Calculated properties

Within r2SCAN, Au2B2STe2Se in C2 is found to have a lowest zone-centre optic mode frequency (negative when imaginary) of -28.22 cm^-1.
Within PBEsol, hexagonal KIF2 in #194 (+3% biaxial strain in the (10-10) plane) (remark: without LO-TO splitting) is found to have an ω_max(Γ) of 459 cm^-1.
Within optB88-vdW, hexagonal LaZnSi in #187 is found to have an electronic DOS in a window of about ±0.4 eV centered on the Fermi energy of 0.641 states/eV per atom.
tetragonal Au2AgZn in #123 (at 3 GPa) was studied in r2SCAN (remark: without LO-TO splitting), where its ω_max(Γ) equals 177 cm^-1.
hexagonal SrMgAl4 in #191 (-1% uniaxial strain along [11-20]) was studied in r2SCAN (remark: doubtful: the k-mesh, or the interpolation on it, may be too coarse; without LO-TO splitting), where its ω_max(Γ) equals 330 cm^-1.
rhombohedral Mg2Cd4ZnSe7 in #160 was studied in PBEsol (remark: without LO-TO splitting), where its ω_max(Γ) equals 314 cm^-1.
Within PBEsol, orthorhombic Ca4TiSiO8 in #65 is found to have a static εr of 27.4.
monoclinic Au3PSSe3 in #8 was studied in r2SCAN+D4+SOC, where its mean atomic volume equals 23.2 Å3/atom.
tetragonal Li2InAlS4 in #121 was studied in r2SCAN+D3(BJ)-ATM, where its calculated Eg equals 2.81 eV.
Within PET-OMAD-S (machine-learned potential), tetragonal Ti3Au2Ga in #123 is found to have a mean atomic volume of 15.8 Å3/atom.
tetragonal MgZnO2 in #123 (1 + 1 superlattice) was studied in G0W0+BSE, where its n at 589 nm including e–h interaction equals 1.929.
Within r2SCAN+D3(BJ)-ATM, monoclinic Sr2PdPtSb2 in #7 is found to have an E_f of -1.06 eV/atom.
BaAuSi2P3 in P21/m was studied in AM05, where its hole effective mass (harmonic mean over directions) equals 0.445 mₑ.
Within r2SCAN, trigonal PtSeTe in #164 (-2.25% uniaxial strain along [1-100], other dimensions held) is found to have a calculated Eg of 0.00 eV.
InSnSb in P3m1 (+0.75% uniaxial strain along [0001]) was studied in LDA, where its calculated Eg equals 0.00 eV.
trigonal BeCd2Zn3Te6 in #156 was studied in mTASK, where its conduction-band effective mass equals 0.16 mₑ.